Calculated properties

We ran r²SCAN+rVV10 on a single Co adatom on Ta(110) with Mo in a quarter of its top layer (remark: functionals disagree on its spin; the added element's arrangement is assumed) and found that its closest Mo separation at the energetically most favourable adsorption site is 2.42 angstrom, its Δz from the clean surface's topmost atom, at the most stable binding site is 1.67 angstrom, its QTAIM (Bader) charge at the minimum-energy site is -0.48 e and its magnitude of the adatom's Hirshfeld magnetic moment (spin only) at the lowest-energy site is 1.78 Bohr magnetons. We ran r²SCAN+rVV10 on a single B atom adsorbed on Mo(211) (remark: the slab's magnetism may be an artefact) and found that its closest Mo separation at the energetically most favourable adsorption site is 2.14 angstrom, its Δz from the clean surface's topmost atom, at the most stable binding site is 0.58 angstrom, its QTAIM (Bader) charge at the minimum-energy site is -0.82 e and its magnitude of the adatom's Hirshfeld magnetic moment (spin only) at the lowest-energy site is 0.00 Bohr magnetons.